DFT results

amorphous Ga2O3 with one O atom replaced by N, O site, first-shell Ga at 1.86, 1.94, 2.05 and 2.08 Å in the undefected cell
functional: DD-PBE0
remark: a learned potential made the glass; not checked against measurements, and a related check on crystals missed; one site in one model
reaction energy Er for occupying the vacant O site from ½N2 (charge state going from 0 to -1, electron chemical potential at the CBM, negative if downhill): -1.20 eV
reaction energy Er for occupying the vacant O site from ½N2 (charge state going from +2 to -1, electron chemical potential at the CBM, negative if downhill): -3.33 eV

SiH3Cl(ads) → SiH2Cl(ads) + H(ads) on Si-terminated tetragonal WSi2(112)
functional: rev-vdW-DF2
remark: the saddle is mainly another motion than the bond's breaking
transition-state Si–H bond length for the bond being broken: 1.56 Å
imaginary frequency of the transition state (magnitude, rigid slab): 90 cm^-1
net QTAIM charge on the adsorbate in the transition state: -0.19 e
change in forward activation energy on including zero-point energy: -0.08 eV

isolated Rh adatom at an Zn-alloyed A-type step edge on Rh(111) (Zn in alternate edge sites)
functional: PBEsol
remark: the added element's arrangement is assumed
d(Rh)_min at the bottom of the step: 2.51 Å
net Bader charge at the bottom of the step: -0.08 e
absolute Hirshfeld spin magnetic moment at the base of the step: 0.00 μ_B

a free-standing (101) film of 6 cation layers cut from tetragonal (P42/nmc) HfO2, indexed on a 3.6 × 3.6 × 5.2 Å cell, bare, doped with 1 Ta for Hf and 1 N for O per 45 Å² cell, dopants in the second cation layer
functional: r2SCAN+rVV10
remark: not checked against measurements; includes the doped film's leaving its phase
nearest Ta–N separation: 2.01 Å
mean change in the vectors of bonds distant from the dopant sites: 0.49 Å

F on O's site in amorphous In-Ga-Zn oxide (In:Ga:Zn = 3:1:2), charge +1, as a fluoride ion, with F bonded to Ga at 1.96 Å, Zn at 2.25 Å, In at 2.25 Å, Zn at 2.32 Å
functional: r2SCAN
remark: a learned potential made the glass
highest harmonic vibrational frequency of the defect atoms (host fixed): 383 cm^-1
atoms-in-molecules (AIM) charge on that fluorine atom: -0.80 e

wurtzite aluminium nitride (P6_3mc, #186), Ni interstitial, q = +2, S = 2/2, n_def = 1×10²⁰ cm⁻³, without phonon–carrier scattering, orientational average
functional: r2SCAN + T-matrix and Boltzmann transport
remark: this method missed its lab check on dopants that give free carriers; the defect's scattering is probably a little low; leaves out scattering by the defect's spin or reorientation
kL (T = 200 K): 230 W m⁻¹ K⁻¹
kL (T = 400 K): 119 W m⁻¹ K⁻¹
kL (T = 600 K): 84.3 W m⁻¹ K⁻¹

Si-doped InAs (F-43m, 2.8×10²⁰ cm⁻³, 1.56% of As sites substituted), neutral dopants in a periodic supercell, lattice constants fixed at the undoped r2SCAN+rVV10 values, without SOC
functional: LAK on r2SCAN geometries
remark: the same calculation in HSE06 missed its lab check
calculated Δ(EC − EV) on doping for the host-like band edges: -0.017 eV

amorphous In-Ga-Zn oxide (In:Ga:Zn = 4:2:3), Zn atom (bonded to 4 O; to 3 O without the defect; 3.46 Å from the defect) at interstitial H (charge -1; as H on metal; nearest metals In at 1.9 Å, In at 1.9 Å, Zn at 3.5 Å, Zn at 3.5 Å and In at 3.6 Å)
functional: LAK on r2SCAN geometries
remark: such values missed their lab check; a learned potential made the glass; usually not the lowest form at this charge; includes a lasting rearrangement of the glass; the sign means little, as η is near 1
⁶⁷Zn quadrupole coupling constant (C_Q): -32.5 MHz

bare α-Al2O3(0001), ordered monolayer of the carboxylic acid C12H24O2 (R-COOH → RCOO* + H*, R = undecyl, H* on a surface anion)
functional: r2SCAN+rVV10 on rev-vdW-DF2 geometries
remark: this kind of calculation missed its lab check
surface density that minimises the energy per adsorbed molecule (2.56, 3.41 and 5.11 compared): 3.41 molecules/nm²

orthorhombic ZrPtSi (Pnma, #62), geometry optimized at the r²SCAN level, axis convention b < a < c
functional: LAK
ρλ along the a axis at constant λ: 178 ×10⁻¹⁶ Ω m²
(ρ₀λ)_b, constant mean free path: 103 ×10⁻¹⁶ Ω m²
ρλ along the c axis at constant λ: 159 ×10⁻¹⁶ Ω m²
ρλ product (constant mean free path, from the direction-averaged conductivity): 139 ×10⁻¹⁶ Ω m²

an adatom of Au on free-standing monolayer MoS2 (2H) under 4% biaxial tension
functional: r2SCAN+rVV10
remark: not checked against measurements
binding energy of the free neutral atom to the sheet (positive if bound): 1.07 eV

elementary step CH2NH2* → CH2NH* + H* on β-Mo2N(001) (Mo/N termination)
functional: rev-vdW-DF2
remark: not checked against measurements; the program warned about an electronic state
ΔE of reaction with adsorbates at infinite separation: -0.54 eV